With LDA+SOC, we obtain for the (110) surface of PbPo (Fm-3m) (11.6 Å film) (remark: doubtful: it includes the strain energy of another functional's geometry) a surface energy of 0.39 J/m2.
Calculations on a (010)-oriented surface of CdSn5Se6 (C2/m, no. 12) (18.8 Å thick) with LAK (remark: doubtful: it includes the strain energy of another functional's geometry) yield a surface energy of 0.17 J/m2.
Calculations on a (10-11)-oriented surface of KSnF3 (R-3, no. 148) (5.3 Å thick) with SevenNet-0 (machine-learned potential) yield a surface energy of 0.31 J/m2.
Calculations on the (100) surface of TiCoPtGa (I-4m2) (9.6 Å film) with DFT-r2SCAN yield a surface energy of 2.32 J/m2.
Calculations on a (100)-oriented surface of InAl4Sb5 (I-4m2, no. 119) (4.4 Å thick) with DFT-r2SCAN yield a surface energy of 0.50 J/m2.
With DFT-HSE06, we obtain for the (0001) surface of Fe2Ga3 (P-3m1) (14.6 Å film) (remark: doubtful: it includes the strain energy of another functional's geometry) a surface energy of 1.61 J/m2.
Calculations on the (110) surface of ScCoPdAl (F-43m) (4.3 Å film) with SevenNet-l3i5 (machine-learned potential) yield a surface energy of 1.26 J/m2.
Calculations on a (110)-oriented surface of Nb5Cr4Al (P4/mmm, no. 123) (8.8 Å thick) with SevenNet-0 (machine-learned potential) yield a surface energy of 2.58 J/m2.
With PET-MAD-S 1.6 (machine-learned potential), we obtain for a (010)-oriented surface of Sr2GeNAs (P21/m, no. 11) (7.9 Å thick) a surface energy of 0.56 J/m2.
Calculations on a (100)-oriented surface of Sc2S2Se (Immm, no. 71) (7.4 Å thick) with DFT-PBEsol yield a surface energy of 0.98 J/m2.
With DFT (LDA), we obtain for a (010)-oriented surface of Ca2Ir2InSn3 (Cm, no. 8) (4.3 Å thick) (remark: doubtful: it includes the strain energy of another functional's geometry) a surface energy of 1.24 J/m2.
With DFT-HSE06, we obtain for a (11-20)-oriented surface of InAu2SbBi2 (R3m, no. 160) (7.1 Å thick) (remark: doubtful: it includes the strain energy of another functional's geometry) a surface energy of 0.41 J/m2.